{"compound": "monoclinic La3AgO6", "space_group": "P2/m", "system": "La-site Ra (6-fold site), substituted fraction x = 1/12", "method": "r²SCAN", "total magnetic moment per cell [μ_B]": 0.960, "maximum spin magnetic moment on a single atom [μ_B]": 0.119}